Calculated properties

compound	space group	case	method	remark	result
MgGaAlSe4	I-4	-	r2SCAN and r2SCAN+rVV10	-	ordinary index of refraction n_o (E ⊥ c) 2.322; refractive index for light polarized along the c axis 2.369
Si2BP	I-42d	-	r2SCAN	signs depend on the cell's orientation	piezoelectric stress constant (e14) 0.19 C/m²; piezoelectric stress constant (e36) 0.22 C/m²
MgCr2Se4	Fd-3m	for T = 300 K	r2SCAN	-	cubic anharmonic force as a percentage of the harmonic force at classical thermal displacements 17; percent of heat-carrying phonon scattering due to four-phonon processes 5; Wigner coherence term as a percentage of total κ_L 2
Y3AsS6	Cmc21	-	r2SCAN	-	E_nonpolar − E_polar 193 meV atom⁻¹
Tl5Nb2S4Br9	Immm	-	r2SCAN+rVV10 and r2SCAN	-	wavenumber ν̃ of the most intense IR line 56 cm^-1; highest infrared intensity among the vibrational modes 202 km/mol; total integrated IR intensity 1509 km/mol; highest LO frequency of the IR-active modes 579 cm^-1
GeO	Pbcm	electrons	HSE06 with spin–orbit coupling	-	thermoelectric power (TEP) at 600 K with doping of 1e+18 per cubic centimetre -618 μV K⁻¹; thermoelectric power (TEP) at 600 K with doping of 1e+19 per cubic centimetre -421 μV K⁻¹; thermoelectric power (TEP) at 600 K with doping of 1e+20 per cubic centimetre -230 μV K⁻¹; thermoelectric power (TEP) at 600 K with doping of 1e+21 per cubic centimetre -87 μV K⁻¹
cesium hexafluoronickelate(IV) (Cs2NiF6)	Fm-3m	free holes	r2SCAN+U with spin–orbit coupling	The holes are so heavy that they may hop rather than move in bands, which the calculation assumes	thermoelectric power (TEP) at 900 K with doping of 1e+18 per cubic centimetre 927 μV K⁻¹; thermoelectric power (TEP) at 900 K with doping of 1e+19 per cubic centimetre 728 μV K⁻¹; thermoelectric power (TEP) at 900 K with doping of 1e+20 per cubic centimetre 530 μV K⁻¹; thermoelectric power (TEP) at 900 K with doping of 1e+21 per cubic centimetre 333 μV K⁻¹
NaNbSe2	P63/mmc	-	HSE06 with spin–orbit coupling	-	intrinsic electron or hole concentration at 600 K 9.2e+15 cm^-3; intrinsic electron or hole concentration at 900 K 4.4e+17 cm^-3